Task: estimate the DFT-PBEsol result for MgTe₃ (P4̄2₁m).
Answer: elastic constant C11 67.75 GPa, elastic constant C12 37.70 GPa, elastic constant C13 11.45 GPa, elastic constant C33 25.88 GPa and elastic constant C44 -0.07 GPa

Task: estimate the DFT-PBEsol result for Mg₂Zn₅O₇ (R3m).
Answer: energy of formation -1.82 eV per atom

Task: estimate the DFT-PBE result for ZrAlB₄ (Pmmm).
Answer: energy of formation -0.45 eV per atom

Task: estimate the DFT-PBEsol result for calcite-type ScBO₃ (+2.4% shear strain between [0001] and [1-100]).
Answer: mean distance to the nearest neighbour 1.528 Å, shortest distance from O to its first shell of neighbours 1.384 Å and longest distance from O to its first shell of neighbours 1.384 Å

Q: What does DFT-PBE give for ScBi₂GaO₆ (R3)?
A: The mean electron mass is 0.62 electron masses.

Task: estimate the DFT-PBEsol result for HfTi₃O₈ (C222) (-3% biaxial strain in the (100) plane).
Answer: lattice constant a 5.598 Å, lattice constant b 9.556 Å, lattice constant c 5.256 Å, density 5.315 g/cm³, mean distance to the nearest neighbour 1.936 Å and shortest distance from O to its first shell of neighbours 1.907 Å

Task: estimate the MACE-MPA-0 (machine-learned potential) result for monoclinic ZrO₂ (+2% uniaxial strain along [001], other dimensions held).
Answer: energy relative to the unstrained cell 4.302 meV/atom and uniaxial stress, positive in tension 5.557 GPa

Task: estimate the DFT-PBE result for LaIn₂N₃ (P3̄m1).
Answer: calculated band gap 0.39 eV

Task: estimate the DFT-PBEsol result for Sn2Ge2Se3Te (P4/mmm) (at 1 GPa).
Answer: volume 24.8 Å³ per atom

Task: estimate the DFT-PBEsol result for CoNi2Cu2 (R3m) (-1.5% biaxial strain in the (0001) plane).
Answer: lattice constant a 2.430 Å, lattice constant c 30.79 Å, density 9.601 g/cm³, mean distance to the nearest neighbour 2.426 Å, shortest distance from Cu to its first shell of neighbours 2.430 Å and longest distance from Cu to its first shell of neighbours 2.522 Å

Q: What does GFN1-xTB (tight binding) give for a sheet of MoSSe (remark: without LO-TO splitting)?
A: The top optical phonon is 377 cm⁻¹.

Q: What does DFT-r2SCAN give for AgCr₁₁O₁₇ (R3m)?
A: The largest spin moment on one atom is 3.390 μB.